Simulation summary

LAK on r2SCAN geometries predicts that a Ga atom (bonded to 4 O; 3.32 Å from the defect) at an O vacancy (charge 0; the missing O was bonded to 1 In, 1 Ga and 2 Zn; nearest metals Ga at 1.6 Å, Zn at 1.7 Å, In at 2.1 Å, Zn at 2.6 Å and Ga at 3.3 Å) in non-crystalline In–Ga–Zn oxide with [In]:[Ga]:[Zn] = 1:1:4 (remark: such values missed their lab check; a learned potential made the glass) has a quadrupole coupling C_Q of ⁷¹Ga of -12.0 MHz.
r2SCAN+rVV10 predicts that wurtzite ZnS with Cd on 8.33% of the cation sites (stress-free, one quasi-random Zn44Cd4S48 cell) (remark: not checked against measurements) has a longitudinal sound speed along c at open circuit of 5.91 km/s.
r2SCAN+rVV10 predicts that t-phase HfO₂ (P42/nmc) doped with 3.12% Y (cation-site basis) and 1.56% H (anion-site basis) (cell and ions relaxed to zero stress, single Hf₃₁YO₆₃H SQS cell) has an effective coordination number of H of 2.6 and a mean bond length of H of 2.122 Å.
GGA-PBEsol predicts that the band of the Si-N stretch of NH bonded to Hf and Si (one mode per cell) at the reacting site after the step N-H* + Hf(NEtMe)4 → N-Hf(NEtMe)3* + HNEtMe on β-Si₃N₄(0001) functionalized with NH₂ at 6.0/nm² and NH at 6.0/nm² (slab model with a cell area of 1.5 nm²) (remark: the product may have lower forms) has a mean length of the stretching bonds of 1.715 Å.
r2SCAN with HSE06 band edges predicts that a C interstitial (Cᵢ) in germanium (remark: an unsure finite-size correction; a lower state may be missing; a charge may not be stable; unreliable, as a larger cell changes the relaxation energy greatly; this method missed its lab check on levels) has a relaxation energy (electron capture at charge +1) of 0.18 eV.
rev-vdW-DF2 gives an ordered monolayer of the thiol C11H22S (R-SH → RS* + ½ H2, R = undec-10-enyl) on bare Au(111) (3.92 molecules per nm², 2 per cell) (remark: this kind of calculation missed its lab check; without the metal adatoms that real thiolates bind; without the herringbone reconstruction) a monolayer thickness (from the uncoated surface's top atom to the molecules', not counting H) of 11.9 Å.
PBE0-D3(BJ)/SMD//B3LYP-D4 gives Ge–Si oxidation by HO₂⁻(aq) in SiGe modeled as the Ge(SiH₃)(OH)₂-SiH₃ cluster (1 further explicit water, etchant at 1 mol/L, a second alternative to the lowest path found, multistep oxidation) (remark: this method missed its lab check; rough, as a constrained structure stands in for a saddle; with so few waters the barrier may be far off; ωB97M-V's barriers for Ge and SiGe are far above those from measured etch rates) a Gibbs energy barrier at 25 °C (largest rise from the reactants or any minimum reached first) of 31.2 kJ/mol.
r2SCAN with HSE06 band edges gives a Cu interstitial (Cuᵢ) in bixbyite indium oxide [Ia3̄, No. 206] (remark: a lower state may be missing; less sure for a partly filled d or f shell; an unsure finite-size correction; the host's gap may be too narrow) a transition level above valence band (+3/+2) of 0.53 eV and a transition level below conduction band (+3/+2) of 2.07 eV.
r2SCAN ΔSCF on HSE06 geometries predicts that a Zr atom (bonded to 4 O at 1.96 to 2.12 Å; 2.0 Å from the defect's centre; 0.7 Å into the amorphous ZrO2 from the interface) at an O vacancy (charge 0; 1.1 Å into the amorphous Al2O3 from the interface) in a stack of amorphous ZrO₂ on an amorphous Al₂O₃ substrate (remark: atoms' shifts narrowly missed their lab check; one small model of the interface) has a core-level Zr 3d binding-energy shift (relative to the same atom without the defect) of -0.73 eV.
GGA-PBEsol gives polar Pca2₁ Hf₀.₇₅Zr₀.₂₅O₂ containing La on 6.25% of cation sites together with compensating O-site vacancies on 1.56% of O sites (0 GPa, one Hf₂₃Zr₇La₂O₆₃ quasirandom supercell, lowest of the unconstrained ferroelectric switching paths found, 32 formula units) (remark: not checked against measurements) a switching barrier of 42.8 meV per formula unit.
r²SCAN predicts that an O atom (neighbours In at 2.12 Å (which has 6 O), In at 2.17 Å (5 O), In at 2.17 Å (5 O), In at 2.43 Å (6 O); 3.64 Å from the defect) at an O vacancy holding one H (charge +1; as H on metal; the missing O was bonded to 3 In; nearest metals In at 1.9 Å, In at 2.0 Å, In at 2.1 Å, Zn at 3.5 Å and In at 3.5 Å) in amorphous indium-zinc oxide (5:1 In:Zn) (remark: such values missed their lab check; a learned potential made the glass) has a quadrupole coupling C_Q of ¹⁷O of 2.97 MHz and a field-gradient asymmetry η of 0.72.
r²SCAN predicts that a W–S defect pair (WHf–SO) in m-hafnium oxide (ground-state configuration in each charge state) (remark: not checked against measurements) has a relaxation volume (charge +2, Fermi level at the valence band top) of -1.8 Å³, a relaxation volume (charge +2, Fermi level at the conduction band bottom) of -0.1 Å³, a slope of the formation energy with tensile biaxial strain in the (001) plane (charge +2, Fermi level at the valence band top) of -144 meV/% and a slope of the formation energy with tensile strain under uniaxial stress along [100] (charge +2, Fermi level at the valence band top) of 78 meV/%.
binary-encounter-Bethe (BEB) theory on G0W0 levels//ωB97X-D3(BJ) predicts that gaseous SiEt2 (name: diethylsilicon) (remark: this method missed its lab check) has a peak total electron-impact ionization cross section of 16.4 Å².
LDA on r2SCAN+rVV10 geometries predicts that the short-circuited Mo(110)/Pca2_1-ZrO₂(001)/Mo(110) heterostructure (8 cation planes thick, bcc Mo strained to fit the film, abrupt single-domain model, polarization counted from cubic fluorite, with 1/2 N added for each outermost cation at its top interface) (remark: not checked against measurements; such voltages were far off in lab checks, mostly with the wrong sign) has a built-in voltage (top electron barrier minus bottom, at zero displacement field) of -0.21 V.
r2SCAN+rVV10 on rescaled rev-vdW-DF2 geometries predicts that Ni in place of one Si atom 3.8 Å below the Co/Si-terminated CoSi2(110) surface (remark: the same calculation in rev-vdW-DF2 missed its lab check on pure metals) has a substitution energy (Ni taken from ferromagnetic solid Ni, Si returned to solid Si) of 1.21 eV.
DD-r2SCAN predicts that Ca on Ga's site next to Fe on Ga's site in β-Ga2O3 [C2/m] (in its lowest form at each charge) (remark: the supercell may bias an open shell's anisotropy; not checked against measurements) has a slope of the formation energy with tensile biaxial strain in the (001) plane (charge 0) of -238 meV/% and a slope of the formation energy with tensile strain under uniaxial stress along [100] (charge 0) of -79 meV/%.
HSE predicts that a Co–Zn defect pair (Coᵢ–Zn_Si) in silicon (ground-state configuration in each charge state) (remark: the spin is unsure) has a change in formation energy at a hydrostatic volume change of -1.5% (charge 0) of 52 meV, a change in formation energy at a hydrostatic volume change of +1.5% (charge 0) of -52 meV, a change in formation energy at -2% biaxial strain in the (001) plane in the most favourable orientation (charge 0) of -10 meV, a change in formation energy at +2% biaxial strain in the (001) plane in the most favourable orientation (charge 0) of -167 meV, a change in formation energy at -1% strain under uniaxial stress along [110] in the most favourable orientation (charge 0) of -44 meV and a change in formation energy at +1% strain under uniaxial stress along [110] in the most favourable orientation (charge 0) of -49 meV.
r²SCAN gives an In atom (bonded to 6 O; 2.65 Å from the defect) at interstitial H (charge -1; as a hydroxyl; nearest metals Zn at 2.3 Å, Ga at 2.5 Å, In at 2.7 Å, In at 3.0 Å and Ga at 3.1 Å) in non-crystalline In–Ga–Zn oxide with [In]:[Ga]:[Zn] = 2:3:1 (remark: such values missed their lab check, which had only other elements; a learned potential made the glass; it may ionize in a larger cell; metals trap two of the electrons, and in HSE06 such forms are almost never as stable as charge +1; includes a lasting rearrangement of the glass) a quadrupole coupling C_Q of ¹¹⁵In of 152 MHz and a field-gradient asymmetry η of 0.86.
HISS gives H_i near the SiO₂/GaN interface, both polar faces of GaN (1.8 Å into the amorphous SiO2 from interface 1, the Ga face, (0001), of GaN against SiO2, bonded to 1 O at charge +1, bonded to 1 Ga at charge -1, Fermi level at the VBM of GaN, against H2 molecules) (remark: one site in one model; not checked against measurements) a formation energy (charge +1) of -3.11 eV and a formation energy (charge -1) of 2.84 eV.
harmonic transition-state theory on rev-vdW-DF2 gives C₂H₂* dissociating to CHC* + H* on Al/Cu-terminated η2-CuAl(001) (b < c < a) (remark: this method missed its lab check on barriers) a log10 of the forward rate constant in s⁻¹ (200 °C) of -2.2, a log10 of the forward rate constant in s⁻¹ (300 °C) of 0.5, a log10 of the forward rate constant in s⁻¹ (400 °C) of 2.3, a log10 of the backward rate constant in s⁻¹ (300 °C, per site at unit coverages) of 6.6 and a log10 of the reaction probability per collision from the gas (300 °C) of 0.0.
r²SCAN gives a Si-vacancy complex (VC–SiC) in cubic diamond (carbon) (total magnetization (μB): 1 for q = +1, 2 for q = 0) (remark: one charge would lose its carrier to a band; from an extrapolated curve; such values missed their lab check) a relaxation energy (charge +1, from the geometry of charge 0) of 0.03 eV and a Huang Rhys factor (charge +1, from the geometry of charge 0) of 0.25.
r²SCAN gives an O atom (bonded to 1 In and 2 Ga; 2.97 Å from the defect) at interstitial H (charge +1; as a hydroxyl; nearest metals Zn at 2.4 Å, Zn at 2.5 Å, In at 2.5 Å, Ga at 2.7 Å and In at 2.7 Å) in non-crystalline In–Ga–Zn oxide with [In]:[Ga]:[Zn] = 2:1:3 (remark: not checked against measurements; a learned potential made the glass; includes a lasting rearrangement of the glass; without the cell's charged background, about 0.2 eV higher per unit of positive charge; with the core hole its sign may differ) an initial-state O 1s binding-energy shift (relative to its element's mean in the defect-free film) of -0.02 eV and an initial-state O 1s binding-energy shift (relative to the same atom without the defect) of -0.05 eV.
HSE06 ΔSCF on r2SCAN geometries predicts that an In atom (with a share of the trapped electrons; neighbours O at 2.15, 2.28, 2.38 and 2.41 Å; nearest metal In at 3.02 Å; 3.02 Å from the defect) at interstitial H (charge -1; as a hydroxyl; nearest metals In at 2.8 Å, In at 2.8 Å, In at 3.0 Å, In at 3.0 Å and In at 3.2 Å) in amorphous indium-gallium oxide (2:1 In:Ga) (remark: not checked against measurements; a learned potential made the glass; metals trap two of the electrons, and in HSE06 such forms are almost never as stable as charge +1; includes a lasting rearrangement of the glass; without the cell's charged background, about 0.2 eV higher per unit of positive charge) has a core-level In 3d binding-energy shift (relative to its element's mean in the defect-free film) of -0.43 eV.
r2SCAN ΔSCF on r2SCAN+rVV10 geometries predicts that a C atom (bonded to H, 2 C and Co, and to Ru of the surface) of intact adsorbed CoCp2 on pristine RuAl (110) facet (at a coverage of 1.00/nm²) (remark: not checked against measurements; partly dissociated, with a bond stretched by over 18%; may be in another magnetic state; at best metastable, as a reacted form is lower) has a core-level C 1s binding-energy shift (relative to C bonded to 4 H in gaseous CH4, after adding the adsorbate-free surface's work function) of -1.95 eV, an initial-state part of the C 1s shift (relative to C bonded to 4 H in gaseous CH4, after adding the adsorbate-free surface's work function) of 2.18 eV and a final-state (screening) part of the C 1s shift (relative to C bonded to 4 H in gaseous CH4, after adding the adsorbate-free surface's work function) of -4.13 eV.